Computed values

formula, symmetry, case, functional, remark, result
Si, Fd-3m, "Au on Si's site at the 30° Shockley partial, Burgers vector 1/6⟨112⟩, line along ⟨110⟩, glide plane (111), core structure: glide set, with its core atoms paired along the line, one defect per 15.4 Å of line", DFT (r2SCAN), -, "nearest-neighbour distance of Au in the bulk, charge state 0 2.42 Å; Löwdin atomic charge on Au in the bulk (q = 0) 0.69 e; m_Hirshfeld(Au) in the bulk, q = 0 0.56 Bohr magnetons; relaxation volume Ω_rel in the bulk for charge state 0 3.2 Å³"
"gold interstitial in amorphous hydrogenated silicon, 10 at.% hydrogen", -, "defect charge 0, energetically preferred site of each cell, arithmetic mean over cells", DFT (r2SCAN), this method missed its lab check; a learned potential made the glass; charge or spin leaves the guest in some cells, distance from Au to its nearest neighbor 2.28 Å